Simulation summary

compound  symmetry  functional  E_f [eV/atom]
Mn5V3  Cmmm, No. 65  r2SCAN  -0.17
CoCsBr3  C2/m, No. 12  r²SCAN+U+rVV10  -1.24